Calculated properties

free-standing h-BN monolayer with one B vacancy, the 3 atoms bordering it swapped for O, plus one Ir adatom | HSE06+rVV10 on r2SCAN+rVV10 geometries (remark: not checked against measurements) | through-sheet diffusion barrier from where the atom lands: 1.78 eV
one Au atom on free-standing pristine monolayer 1H-MoSe2 | r2SCAN+rVV10 (remark: not checked against measurements) | through-sheet diffusion barrier from where the atom lands: 3.76 eV
isolated Na atom on free-standing monolayer 1H-MoS2 containing a tilt grain boundary of misorientation angle 21.8° made of 5- and 7-membered rings with Mo-Mo homoelemental bonds | rev-vdW-DF2 on r2SCAN+rVV10 geometries (remark: not checked against measurements) | through-sheet diffusion barrier from where the atom lands: 4.71 eV
one Al atom on freestanding single-layer h-BN with an isolated B monovacancy | RPBE on r2SCAN+rVV10 geometries (remark: not checked against measurements; leaving the opening costs more) | through-sheet diffusion barrier from where the atom lands: 0.55 eV
single Ag atom on free-standing ML 1T-HfSe2 with a top-bottom Se vacancy pair at the shortest possible separation | RPBE on r2SCAN+rVV10 geometries (remark: not checked against measurements; the empty opening is metastable; leaving the opening costs more) | through-sheet diffusion barrier from where the atom lands: 1.25 eV
one Au atom on free-standing pristine graphene, at 2% biaxial tension | HSE06+rVV10 on r2SCAN+rVV10 geometries (remark: not checked against measurements) | through-sheet diffusion barrier from where the atom lands: 10.74 eV
single Sn atom on unsupported 1H-phase WSe2 monolayer with a W vacancy and three of the Se atoms bonded to it also missing, cut from the upper face | RPBE on r2SCAN+rVV10 geometries (remark: not checked against measurements; assumes that the spin changes freely; leaving the opening costs more) | through-layer migration barrier for an atom landing on the upper face, relative to its landing site: 0.55 eV | penetration barrier from below, relative to the landing site: 0.57 eV
Ca adatom on free-standing 1H-MoS2 monolayer with a Mo monovacancy | rev-vdW-DF2 on r2SCAN+rVV10 geometries (remark: not checked against measurements; a trap on the path costs more to leave; assumes that the spin changes freely; leaving the opening costs more) | through-sheet diffusion barrier from where the atom lands: 0.47 eV
single Al atom on free-standing ML 1H-TaS2 with one empty S column | RPBE on rev-vdW-DF2 geometries (remark: not checked against measurements) | through-sheet diffusion barrier from where the atom lands: 1.90 eV
one Pt atom on free-standing monolayer 1H-MoS2 with one S vacancy in the upper face | HSE06+rVV10 on r2SCAN+rVV10 geometries (remark: not checked against measurements; assumes that the spin changes freely) | through-layer migration barrier for an atom landing on the upper face, relative to its landing site: 5.45 eV | penetration barrier from below, relative to the landing site: 2.64 eV
Ag single atom + 2 V_S2 (adjacent columns) in free-standing 1H-WS2 monolayer | RPBE on r2SCAN+rVV10 geometries (remark: not checked against measurements) | through-sheet diffusion barrier from where the atom lands: 3.95 eV
Hf single atom + V_S(top) in free-standing 1H-WS2 monolayer | RPBE on r2SCAN+rVV10 geometries (remark: not checked against measurements) | through-layer migration barrier for an atom landing on the upper face, relative to its landing site: 6.59 eV | penetration barrier from below, relative to the landing site: 3.18 eV
Sr single atom on divacancy-defective freestanding h-BN monolayer | rev-vdW-DF2 on r2SCAN+rVV10 geometries (remark: not checked against measurements; leaving the opening costs more) | through-sheet diffusion barrier from where the atom lands: 3.68 eV
single Na atom on free-standing ML 1H-NbS2 with one empty S column | r2SCAN+rVV10 on rev-vdW-DF2 geometries (remark: not checked against measurements; a trap on the path costs more to leave; noisy, as this method makes the sheet falsely magnetic) | through-sheet diffusion barrier from where the atom lands: 3.07 eV
one Pd atom on free-standing graphene with a divacancy whose 4 rim atoms are replaced by N | r2SCAN+rVV10 (remark: not checked against measurements; the atom falls into the opening, which then holds it; a hop in from further out wasn't calculated; leaving the opening costs more) | through-sheet diffusion barrier from where the atom lands: 0.00 eV
single Mo atom on freestanding 1T-HfS2 monolayer with one S vacancy in the top S layer | r2SCAN+rVV10 (remark: not checked against measurements; assumes that the spin changes freely) | through-layer migration barrier for an atom landing on the upper face, relative to its landing site: 2.54 eV | penetration barrier from below, relative to the landing site: 2.90 eV